Calculated properties

Crystal; Symmetry; Theory; Result
cubic AcNp3O12Tl4; Im-3m, No. 229; r²SCAN; formation enthalpy -2.52 eV/atom
orthorhombic Mo5W3; Pmm2, No. 25; r²SCAN; "σ_abs/V for a small spherical nanoparticle in water at λ = 400–700 nm 9.2 μm²/μm³; σ_abs/V for a small spherical nanoparticle in water at λ = 700–1350 nm 4.9 μm²/μm³"